1. SrNdGaO4 (space group I4mm), (101) surface plane: r²SCAN (remark: may be polar) surface energy γ 1.31 J m-2
2. CsSb2S4 (space group P-1), (011) surface plane: r²SCAN surface energy γ 0.16 J m-2